r2SCAN+rVV10 gives HfW2 (100) grown on cubic BN (110) (remark: this method failed a lab check: work of separation) a W_sep of 2.64 J/m².